tetragonal PbTiO3 in P4mm, Sc on Ti's site by HSE (remark: this charge state isn't settled) => shortest Sc–O bond length, q = +1 2.00 Å, off-centre displacement of the Sc atom at charge +1 0.15 Å, shortest Sc–O bond length, q = -1 1.93 Å, off-centre displacement of the Sc atom at charge -1 0.06 Å